(2,4-dimethylpentadienyl)(ethylcyclopentadienyl)ruthenium adsorbed on a-SiO$_2$ (4.1 OH/nm²) (supercell area of 1.45 nm²) was studied in ωB97M-V//r2SCAN+rVV10 (remark: not checked against measurements; one patch of a glass that a learned potential made; the slab has a lower form), where its molecular E$_{ads}$, negative for exothermic adsorption equals -1.32 eV. Within rev-vdW-DF2, Ti(NH$_2$)F$_2$* dissociation to Ti(NH$_2$)F* + F* on the TiN(100) surface exposing both N and Ti is found to have a Ti-F separation at the saddle point for the dissociating bond of 3.40 Å, a magnitude of the imaginary vibrational wavenumber at the saddle point, slab kept rigid of 116 cm⁻¹, a net Bader charge of the adsorbate at the transition state of -0.78 e and a zero-point energy correction to the forward activation energy of -0.02 eV. Within ωB97X-D3(BJ), the gas-phase formation of Ni(CH$_2$CHCH$_2$)(SiH$_3$) and SiH$_3$CH$_2$CHCH$_2$ from Ni(CH$_2$CHCH$_2$)$_2$ and Si$_2$H$_6$ by silylation is found to have a d(Ni–Si) of the new bond in the first product of 2.24 Å, a Ni-Si Mayer BO (bond formed, product 1) of 0.82, a q_Ni (Hirshfeld, product 1) of 0.12 e, a length of the newly formed Si–C bond in the second product of 1.88 Å, a MBO of the newly formed Si–C bond in product 2 of 1.03 and a charge on the silicon centre in the second product by Hirshfeld partitioning of 0.31 e. the beta-Ga$_2$O$_3$ (311) twin GB was studied in DFT (PBEsol) (remark: from thin grains and few k-points, so it can be tenths of an eV off; a lower structure may exist), where its calculated band-gap energy equals 1.98 eV. Be-Si co-doped wurtzite GaN with 8.33% Be and 8.33% Si on the cation sites (cell and ions relaxed to zero stress, one Ga$_{40}$Be$_4$Si$_4$N$_{48}$ SQS cell, single ferroelectric domain) was studied in DFT-LDA (remark: not checked against measurements), where its piezoelectric stress coefficient e$_{33}$ equals 0.71 C/m2, its piezoelectric stress coefficient e$_{31}$ equals -0.45 C/m2, its piezoelectric stress coefficient e$_{15}$ equals -0.28 C/m2 and its piezoelectric stress constant e$_{31}$,f of a clamped thin film equals -0.62 C/m2. rutile-phase TiO$_2$ containing 2 Al in place of Ti and 1 vacant O site per 16 formula units (lowest arrangement found, (001) film at -2% biaxial strain, space group Fmm2, the ideal rutile cell's axes a ≤ b) was studied in r2SCAN+rVV10 (remark: not checked against measurements; the rutile cell can't hold a distortion that may lower it), where its unit cell parameter a equals 4.477 Å, its lattice parameter b equals 4.477 Å, its lattice parameter c equals 2.981 Å, its unit-cell volume per formula unit (V/Z) equals 29.87 Å3 and its largest cell-angle deviation Δθ$_{max}$ from 90° equals 1.1 deg. Within optB88-vdW//rev-vdW-DF2, the Sc(C$_2$H$_5$)I$_2$* fragmentation step giving ScI$_2$* + C$_2$H$_5$* on an Al$_3$Sc(111) slab with an Al/Sc mixed termination (remark: this method puts whole depositions too far uphill) is found to have a ΔE$_{rxn}$ (species adsorbed separately) of 0.24 eV. hexagonal NaPt$_3$B [#191] (r2SCAN-relaxed structure) was studied in HSE06 hybrid DFT, where its ρ₀λ product along a (constant mean free path approximation) equals 15.7 ×10⁻¹⁶ Ω m², its product of bulk resistivity and electron mean free path for current along c, with constant mean free path equals 13.0 ×10⁻¹⁶ Ω m² and its resistivity scaling figure of merit ρλ (constant-λ approximation, from orientation-averaged σ) equals 14.7 ×10⁻¹⁶ Ω m². Within r2SCAN on r2SCAN+rVV10 geometries, a surface Cu atom (bonded to 2 H and 9 Cu; 0.1 Å above the adsorbate-free surface's top heavy atom) beside reacted GeH2 (split into Ge (on Cu) and 2 × H (on Cu)) on adsorbate-free Cu (111) facet (θ = 1.14 nm⁻²) (remark: other products may be lower) is found to have a ground-state q$_{Bader}$(Cu) of 0.17 e and a Bader charge of Cu with the core hole (hole charge included) of 0.68 e. Within rev-vdW-DF2, CHOH(ads) → HCO(ads) + H(ads) on Ni-terminated δ-Ni$_2$Si(100) (axes b < a < c) (remark: this method missed its lab check) is found to have an activation energy (E$_a$) relative to the adsorbed reactant state of 0.52 eV. Within DFT (PBEsol), ZrTiAs [I4/mmm] (r2SCAN structure) is found to have an average Fermi velocity of 4.31 ×10⁵ m/s. Within r2SCAN with HSE06 band edges, chlorine on the nitrogen site in zinc-blende BN (remark: an unsure finite-size correction; the host's gap may be too narrow) is found to have a double donor level (2+/+) above E$_v$ of 4.54 eV and a double donor level (2+/+) below E$_c$ of 1.25 eV. Within scalar-relativistic r2SCAN, a neutral Na atom interacting with a neutral Nb atom in vacuum (lowest electronic state found, unrestricted calculation) is found to have an excess of α over β electrons at an interatomic distance of 0.2 Å of 2, an excess of α over β electrons at an interatomic distance of 0.25 Å of 2, an excess of α over β electrons at an interatomic distance of 0.3 Å of 2, an excess of α over β electrons at an interatomic distance of 0.35 Å of 2, an excess of α over β electrons at an interatomic distance of 0.4 Å of 2 and an excess of α over β electrons at an interatomic distance of 0.45 Å of 2. the gas-phase dissociative electron attachment e⁻ + YCl2(NEtMe) → YCl(NEtMe)⁻ + Cl was studied in r2SCAN-D4//ωB97X-D3(BJ) (remark: not checked against measurements), where its 0 K thermochemical threshold energy equals 4.56 eV. Within ωB97M-V//ωB97X-D3(BJ), gaseous La(OH)2 (name: dihydroxolanthanum) is found to have a La-centred 6s character of the orbital holding the additional electron in the structurally relaxed anion of 73 %, a La-centred 5d character of the orbital holding the additional electron in the structurally relaxed anion of 10 %, a fraction of the excess-electron orbital not spanned by the occupied free-atom shells at the anion equilibrium geometry of 16 % and a r$_{rms}$ of the extra electron's orbital in the relaxed anion of 3.2 Å. the gas-phase reaction LaCl3(py) → LaCl3 + pyridine (py: pyridine) was studied in a collision-limit estimate on PBE0-D3(BJ) (remark: not checked against measurements), where its log10 of the upper-bound first-order rate constant (s⁻¹) in the high-pressure limit at 200 °C equals 3.8, its log10 of the upper-bound first-order rate constant (s⁻¹) in the high-pressure limit at 300 °C equals 6.4 and its log10 of the upper-bound first-order rate constant (s⁻¹) in the high-pressure limit at 400 °C equals 8.1. Within harmonic transition-state theory on RPBE//rev-vdW-DF2, BHCl$_2$* → BHCl* + Cl* on Ni(111) is found to have a log10 k$_{fwd}$ (s⁻¹) at 200 °C of 11.5, a log10 k$_{fwd}$ (s⁻¹) at 300 °C of 11.7, a log10 k$_{fwd}$ (s⁻¹) at 400 °C of 11.9, a log10 of the reverse reaction rate per site in s⁻¹ at unit coverages and 300 °C of 5.1 and a log10 of the reaction probability per incident gas molecule at 300 °C of -1.6. Within TASK, an O dangling bond (backed by three Hf) near the interface of amorphous HfO$_2$ on monolayer WS$_2$ (at a depth of 1.9 Å in amorphous HfO$_2$ from interface 1) (remark: one site in one model; one charge is only metastable; the glass itself may hold the carrier; the same calculation in HSE06 missed its lab check) is found to have an E$_t$ − E$_V$ (0/-1, ML WS$_2$) of -0.99 eV. Nitrogen on the oxygen site in monoclinic ZrO$_2$ (charge +2, spin 1/2, on the O site with 3 Zr at a mean 2.09 Å, about C1 symmetry, nucleus: Zr with 7 O at 2.07 to 2.30 Å, 3.13 Å from the atom with the most spin) was studied in PBEsol on HSE06 geometries (remark: the isotropic part is numerically unsure by about 3 MHz; the isotropic part lacks core polarization), where its isotropic hyperfine parameter a for zirconium-91 equals -14.7 MHz. a neutral Be atom interacting with a neutral Ag atom in vacuum (zero of energy at infinitely separated atoms, lowest electronic state obtained) was studied in scalar-relativistic ωB97M-V (remark: not checked against measurements), where its E$_{int}$ at R = 0.9 Å equals 54.11 eV, its E$_{int}$ at R = 1 Å equals 33.23 eV, its E$_{int}$ at R = 1.1 Å equals 20.76 eV, its E$_{int}$ at R = 1.2 Å equals 13.10 eV, its E$_{int}$ at R = 1.3 Å equals 8.233 eV and its E$_{int}$ at R = 1.4 Å equals 5.051 eV. Within ωB97M-V//PBE0-D3(BJ), the gas-phase reaction HfCp2(NMe2)2 → HfCp2H(NMe2) + MeN=CH2 (remark: not checked against measurements) is found to have a single-step enthalpy barrier at 298 K of 215.5 kJ mol⁻¹, a one-step activation free energy at 298 K and 1 bar of 218 kJ mol⁻¹, a one-step activation free energy at 500 K and 1 bar of 219 kJ mol⁻¹ and a one-step activation free energy at 700 K and 1 bar of 222 kJ mol⁻¹. hexagonal PdBi [#194] (r2SCAN-relaxed structure) was studied in HSE06 hybrid DFT, where its ρ₀λ product along a (constant mean free path approximation) equals 9.74 ×10⁻¹⁶ Ω m², its product of bulk resistivity and electron mean free path for current along c, with constant mean free path equals 12.1 ×10⁻¹⁶ Ω m² and its resistivity scaling figure of merit ρλ (constant-λ approximation, from orientation-averaged σ) equals 10.4 ×10⁻¹⁶ Ω m². Within LDA + Kubo-Greenwood on PBEsol geometries, random substitution of nitrogen by oxygen in tetragonal Mo$_2$N [#141] (concentration 9% on the nitrogen sublattice, 3.1 per 100 sites overall, frozen ions, orientationally averaged) (remark: not checked against measurements; the extrapolation to zero broadening is over 20% unsure; may be somewhat high, as the method gives the perfect crystal a resistivity too; the perfect host distorts too; even the perfect host changes shape in PBEsol, so it may not keep this structure) is found to have a residual resistivity ρ$_0$ of 21.6 μΩ·cm and a residual resistivity per unit defect concentration of 6.9 μΩ cm per % of sites. Within transition-state theory on ωB97M-V//r2SCAN+rVV10, the reaction Si-H* + SiCl4 → Si-Cl* + SiHCl3 on Si(100)-2×1:H, with a single H on every dimer atom (cell footprint 1.18 nm², gas pressure set to 10 Pa) (remark: r2SCAN+rVV10 missed its lab check on sticking probabilities) is found to have a log10 of the net rate per site in s⁻¹ at 150 °C, ignoring competing reactions of -16.9, a log10 of the net rate per site in s⁻¹ at 250 °C, ignoring competing reactions of -13.6, a log10 of the net rate per site in s⁻¹ at 350 °C, ignoring competing reactions of -11.3 and a log10 of the net rate per site in s⁻¹ at 450 °C, ignoring competing reactions of -9.7.